Simulation summary

## K2Ag2GeSe4 (Fddd), (001) surface, 10.7 Å film
MACE-MPA-0 (machine-learned potential) results
surface formation energy: 0.17 J m-2

## TaAu₅ (P6̄2m), (101̄0) surface, 8.5 Å film
PET-OMAD-S (machine-learned potential) results
surface formation energy: 1.50 J m-2

## TiAl3-type VPt₃, (100) surface, 3.8 Å film
vdW-DF-cx results
remark: doubtful: it includes the strain energy of another functional's geometry
surface formation energy: 2.77 J m-2

## Ni3Fe (P4/mmm), (110) surface, 3.5 Å film
PET-OMat-S (machine-learned potential) results
surface formation energy: 2.37 J m-2

## LaBi₃ (I4/mmm), (100) surface, 7.1 Å film
DFT (LDA) results
remark: doubtful: it includes the strain energy of another functional's geometry
surface formation energy: 0.79 J m-2

## TaCu₅ (P4/mmm), (110) surface, 3.8 Å film
DFT-HSE06 results
remark: doubtful: it includes the strain energy of another functional's geometry
surface formation energy: 1.71 J m-2

## TaW₂ (C2/m), (001) surface, 12.1 Å film
DFT-r2SCAN results
surface formation energy: 3.57 J m-2

## LaO₂ (Amm2), (010) surface, 5.6 Å film
HISS results
remark: doubtful: it includes the strain energy of another functional's geometry
surface formation energy: 1.15 J m-2

## Sc2GeN (P63/mmc), (11-20) surface, 8.0 Å film
DFT-PBEsol results
surface formation energy: 1.75 J m-2

## Mn₂GaGe (I4mm), (100) surface, 6.8 Å film
MACE-MPA-0 (machine-learned potential) results
surface formation energy: 1.58 J m-2

## ZrTi₆Ge₄ (R3̄m), (0001) surface, 21.1 Å film
WC results
remark: doubtful: it includes the strain energy of another functional's geometry
surface formation energy: 1.96 J m-2

## K4NaAt5 (R-3m), (11-20) surface, 5.0 Å film
PET-MAD-S 1.6 (machine-learned potential) results
surface formation energy: 0.17 J m-2

## InTiF5 (Imm2), (010) surface, 4.5 Å film
DFT-PBEsol results
surface formation energy: 0.15 J m-2

## Ba₄SbI₅ (C2/m), (100) surface, 10.1 Å film
optPBE-vdW results
remark: doubtful: it includes the strain energy of another functional's geometry
surface formation energy: 0.17 J m-2

## Ti₄CrGe₃ (I4/mcm), (101) surface, 8.8 Å film
DFT-r2SCAN results
surface formation energy: 1.99 J m-2

## TiMoCu (P4/nmm), (100) surface, 7.8 Å film
EAM (force field) results
surface formation energy: 1.95 J m-2

## Cs₂NaTiF₆ (Fm3̄m), (110) surface, 12.3 Å film
DFT-r2SCAN results
remark: doubtful: the reference from which the result counts may be unsound
surface formation energy: 0.22 J m-2

## NiAu₅ (C2/m), (100) surface, 13.1 Å film
PET-OMat-S (machine-learned potential) results
surface formation energy: 0.81 J m-2

## Sc₂TiZn₃ (P4/mmm), (110) surface, 4.6 Å film
DFT-HSE06 results
remark: doubtful: it includes the strain energy of another functional's geometry
surface formation energy: 1.55 J m-2

## Ta2Sn (I4/mmm), (001) surface, 9.0 Å film
DFT-r2SCAN results
surface formation energy: 3.57 J m-2

## Fe₂Co₂Al (R3̄m), (0001) surface, 12.4 Å film
EAM (force field) results
surface formation energy: 2.14 J m-2

## HgZn2Te3 (Imm2), (010) surface, 19.7 Å film
vdW-DF3-opt2 results
surface formation energy: 0.38 J m-2

## CoPd₄Ni₃ (P3m1), (112̄0) surface, 5.3 Å film
DFT-r2SCAN results
surface formation energy: 1.82 J m-2

## Nb2Co3Cu (Ama2), (110) surface, 8.5 Å film
DFT-PBEsol results
surface formation energy: 2.78 J m-2

## ThOsSi₃ (I4mm), (100) surface, 10.5 Å film
MS-PBEl results
remark: doubtful: it includes the strain energy of another functional's geometry
surface formation energy: 1.59 J m-2

## Nb₅VW₄ (P4/mmm), (101) surface, 9.4 Å film
r2SCAN+SOC results
remark: doubtful: it includes the strain energy of another functional's geometry
surface formation energy: 3.30 J m-2

## Sr₂Ca₄La (P3m1), (112̄0) surface, 9.7 Å film
DFT-PBEsol results
surface formation energy: 0.53 J m-2

## D019 WIr3 (P63/mmc), (0001) surface, 4.4 Å film
BLYP results
surface formation energy: 1.81 J m-2

## HfRuFeGa (F4̄3m), (110) surface, 8.6 Å film
DFT-PBEsol results
surface formation energy: 2.19 J m-2

## CsAuTeSe2 (C2/c), (001) surface, 14.5 Å film
DFT-r2SCAN results
surface formation energy: 0.11 J m-2

## Ba₃Pd₂Cu₂ (C2/m), (010) surface, 4.4 Å film
DFT-PBEsol results
surface formation energy: 0.60 J m-2

## FeCo₃Pd₂ (P3̄m1), (101̄0) surface, 6.8 Å film
r2SCAN+rVV10 results
remark: doubtful: it includes the strain energy of another functional's geometry
surface formation energy: 2.20 J m-2